DFT results

Calculations on Y3PdN in No. 63 with r²SCAN yield a nearest neighbours (Y–N) of 2.44 Å and a nearest neighbours (Y–Pd) of 2.95 Å.

With r2SCAN shifted to the HSE06 gap, we obtain for TlTaTeO6 in No. 149 a refractive index at long wavelengths of 1.96, an electronic permittivity of 3.82, a refractive index at 589 nm of 2.01, a birefringence at long wavelengths of 0.068, a birefringence at 589 nm of 0.065 and an onset of direct absorption at 1 per μm of 3.63 eV.